Calculated properties

formula & space group & method & calculated onset–gap separation (E$_{onset}$ − E$_{gap}$) [eV] & photon energy hν at the 10 per micron onset of direct absorption [eV] & direct optical absorption coefficient α at λ = 589 nm [per μm] & theoretical maximum power conversion efficiency of a 0.5 μm thick solar cell from direct absorption [%] \\
\hline
C26H16N8O4 & P-1 & r²SCAN+rVV10 shifted to the HSE06 gap & 0.14 & 2.32 & 0.00 & 15.4 \\
CsHg2AlSe4 & I222 & r²SCAN+rVV10 shifted to the HSE06 gap & 0.51 & 3.43 & 0.00 & 8.0 \\
K$_2$LiNp$_3$S$_8$ & P1 & r²SCAN+rVV10 shifted to the HSE06 gap & 0.12 & 1.94 & 7.1 & 27.4 \\
CsSbSiS4 & P21/m & r²SCAN+rVV10 shifted to the HSE06 gap & 0.16 & 3.17 & 0.00 & 8.0 \\
Sc2TiSe4 & C2/m & r²SCAN shifted to the HSE06 gap & 0.41 & 1.52 & 35 & 20.9 \\
Sr8CaP6 & R-3 & r²SCAN+rVV10 shifted to the HSE06 gap & 0.60 & 2.18 & 4.8 & 15.7 \\
RbAuBr$_4$ & P2$_1$/c & r²SCAN+rVV10 shifted to the HSE06 gap & 0.12 & 2.62 & 0.00 & 11.0 \\
Cs2Rb4ZnFeO5 & Cm & r²SCAN+U shifted to the HSE06 gap & 0.13 & 3.59 & 0.00 & 10.0 \\